rhombohedral Rb2InAsI6 in R3 (at a pressure of 1 GPa) was studied in r2SCAN meta-GGA, where its unit-cell edge length a equals 8.425 Å, its unit-cell edge length c equals 20.02 Å, its ρ$_{calc}$ equals 4.544 g cm⁻³, its mean NN distance equals 3.067 Å and its mean As-site bond distance (CN = 6) equals 2.871 Å.